LaAu2ZnGe (I-4m2); r2SCAN; density: 10.62 g/cc; mean distance to the closest neighbouring atom: 2.743 Å; a-axis length: 4.423 Å; unit-cell edge length c: 10.72 Å; ⟨d⟩ from the Ge site to its 4 NNs: 2.576 Å